Computed values

We ran GGA-PBEsol on CSi (F4̄3m, No. 216) (in tension along [110], other stresses relaxed) (remark: the same calculation in r2SCAN missed its lab check) and found that its ideal strength in tension (first peak of the true stress vs. strain curve) is 53.3 GPa.
When an ordered alloy with Ga on 1 of 4 In sites in InP (F-43m) (neutral In3GaP4 cell of symmetry P-43m, in tension along [111], other stresses relaxed) is calculated with GGA-PBEsol (remark: not checked against measurements; earlier instabilities weren't tested), the ideal strength in tension (first peak of the true stress vs. strain curve) is 12.3 GPa, the engineering strain at the peak of the tensile stress–strain curve is 14.4 % and the change in ideal tensile strength relative to the pure host is -1.5 %.
We ran RPBE on an ordered alloy formed by replacing 1 out of every 8 Al atoms with Mg in AlN (P6₃mc, No. 186) (wurtzite structure, neutral Al7MgN8 cell of symmetry P3m1, in tension along [0001], other stresses relaxed) (remark: not checked against measurements; earlier instabilities weren't tested) and found that its ideal strength in tension (first peak of the true stress vs. strain curve) is 31.6 GPa, its engineering strain at the peak of the tensile stress–strain curve is 14.4 % and its change in ideal tensile strength relative to the pure host is -11.0 %.
We ran r²SCAN on an ordered alloy formed by replacing 1 out of every 16 Si atoms with Bi in Si (Fd3̄m, No. 227) (neutral Si15Bi cell of symmetry F-43m, in tension along [111], other stresses relaxed) (remark: not checked against measurements; earlier instabilities weren't tested) and found that its ideal strength in tension (first peak of the true stress vs. strain curve) is 15.7 GPa, its engineering strain at the peak of the tensile stress–strain curve is 16 % and its change in ideal tensile strength relative to the pure host is -26.5 %.
We ran RPBE on LiNbO₃ (R3c, No. 161) (LiNbO3-type structure, in tension along [0001], other stresses relaxed) (remark: the same calculation in r2SCAN missed its lab check; in r2SCAN an instability sets in before the peak) and found that its ideal strength in tension (first peak of the true stress vs. strain curve) is 17.1 GPa.
When LiO₃Ta (R3c, No. 161) (LiNbO3-type structure, in tension along [0001], other stresses relaxed) is calculated with HSE06 on r2SCAN geometries (remark: the same calculation in r2SCAN missed its lab check; in r2SCAN an instability sets in before the peak), the theoretical tensile strength (estimated at the strain of the r2SCAN stress peak) is 30.3 GPa.
We ran r²SCAN on MgO (Fm-3m) (in tension along [111], other stresses relaxed) (remark: this method missed its lab check; in r2SCAN an instability sets in before the peak) and found that its ideal strength in tension (first peak of the true stress vs. strain curve) is 79.3 GPa and its ideal strength to Young's modulus ratio is 0.218.
We ran HSE06 on r2SCAN geometries on C (Fd-3m) (in tension along [221], other stresses relaxed) (remark: the same calculation in r2SCAN missed its lab check) and found that its theoretical tensile strength (estimated at the strain of the r2SCAN stress peak) is 103.5 GPa.
When Al₃Ru₂ (I4/mmm, No. 139) (Os2Al3-type structure, in tension along [100], other stresses relaxed) is calculated with RPBE (remark: the same calculation in r2SCAN missed its lab check), the ideal strength in tension (first peak of the true stress vs. strain curve) is 18.9 GPa.
When Mo (Im-3m) (under a constant hydrostatic pressure of 8 GPa, in tension along [111], other stresses relaxed, stress and strain counted from the hydrostatic state) is calculated with r²SCAN (remark: not checked against measurements), the ideal strength in tension (first peak of the true stress vs. strain curve) is 35.5 GPa and the engineering strain at the peak of the tensile stress–strain curve is 25 %.
When Si₂W (I4/mmm, No. 139) (C11b structure, under a constant hydrostatic pressure of 4 GPa, in tension along [100], other stresses relaxed, stress and strain counted from the hydrostatic state) is calculated with GGA-PBEsol (remark: not checked against measurements; in r2SCAN an instability sets in before the peak), the ideal strength in tension (first peak of the true stress vs. strain curve) is 38.0 GPa and the engineering strain at the peak of the tensile stress–strain curve is 14.2 %.
When AlAs (F4̄3m, No. 216) (in tension along [100], other stresses relaxed) is calculated with RPBE (remark: the same calculation in r2SCAN missed its lab check), the ideal strength in tension (first peak of the true stress vs. strain curve) is 21.1 GPa.